First-principles data

According to DFT (r2SCAN), SiGe (F-43m) with a substitutional vanadium concentration of 1.5×10²¹ cm⁻³ (6.25% of the silicon sublattice) (ordered alloy, neutral dopants in a periodic supercell, undoped r2SCAN lattice parameters, without SOC) (remark: not checked against measurements) has a centroid of the majority-spin V d resonance in the valence band relative to E_VBM of -0.56 eV, a bottom of the majority-spin V d level in the valence band (above the valence band edge) of -1.64 eV, an E_top of the majority-spin V d valence-band level, E − E_VBM of -0.14 eV, a majority-spin V d-level occupancy in the VB of 97 % and a share on V of the majority-spin V d level in the valence band of 56 %.